Computed values

crystal, space group, case, method, result
VZr₂Sc, Pmm2, -, DFT (PBE), DOS near EF (about ±0.2 eV) 1.182 states/eV per atom; average electron speed at the Fermi level 2.215 10⁵ m/s; spin polarization near the Fermi level 4.62 %; maximum site-projected spin moment 1.353 Bohr magnetons
C40 TaSi2, P6222, -, rSCAN, DOS near EF (about ±0.2 eV) 0.329 states/eV per atom
WZnO₃, R3̄c, -, DFT (PBE), DOS near EF (about ±0.2 eV) 0.428 states/eV per atom
LaYCu2Sb4, P4mm, -1.2% uniaxial strain along [100], DFT-LDA, DOS near EF (about ±0.2 eV) 0.295 states/eV per atom; strain energy Es 0.801 meV atom⁻¹; uniaxial stress σ (positive in tension) -1.143 GPa